Simulation summary

crystal & space group & case & experiment & functional & theoretical E_gap [eV] \\
\hline
Al2SeS & P-6m2, No. 187 & - & - & LDA & 1.17 \\
Si2GeSn & P-4m2, No. 115 & -1% biaxial strain in the (110) plane & - & r²SCAN & 0.38 \\
AlN & P63/mmc, No. 194 & - & AlN (P63mc): band gap = 6.28 eV & GW (G0W0@PBE) & 3.05 \\
W3MoS4Te4 & Pm & +3% uniaxial strain along [010], other dimensions held & - & LDA & 0.00 \\
Cs2Zn3N2Te & P6/mmm & - & - & HSE06@PBE & 0.98 \\
Li4TiO4 & Cmcm, No. 63 & +1% uniaxial strain along [001], other dimensions held & - & LDA & 4.54 \\
Cu2Sb2Se5 & - & sheet, -2% biaxial strain in its plane & - & WC & 0.00 \\
Pb2ZrHfO6 & P4/mmm, No. 123 & - & - & GW (G0W0@PBE) & 2.57 \\
Mo2SSe3 & P-3m1, No. 164 & -1.5% biaxial strain in the (0001) plane & - & HSE06@PBE & 1.06 \\
K2BiNbO6 & P4/mmm, No. 123 & at 10 GPa & - & GGA-PBEsol & 0.00 \\
CsCuCl3 & C2221 & -0.5% biaxial strain in the (001) plane & CsCuCl3 (perovskite): optical gap = 2.2 eV (film, direct, UV-Vis Tauc plot) & HSE06 & 0.68 \\
PbCl2 & Fm-3m, No. 225 & -1.5% uniaxial strain along [110] & unstrained PbCl2 (orthorhombic, Pnma): band gap = 4.86 eV (5 K, from n=1 and n=2 excitons, assumed hydrogenic, exciton series) & GW (G0W0@PBEsol) & 4.47 \\